First-principles data

Within r2SCAN with HSE06 band edges, interstitial Ca in Ca3Al2O6 (space group I4/mmm) (remark: further charges may be stable) is found to have a number of singly occupied orbitals in the +2 charge state of 0.00, a number of singly occupied orbitals in the +1 charge state of 1 and a number of singly occupied orbitals in the 0 charge state of 0.00. Within r2SCAN meta-GGA, the (100) surface of ZrAuIn (space group F-43m, no. 216) (top layer half a layer of Au, then ZrIn) is found to have a work function φ of 4.16 eV.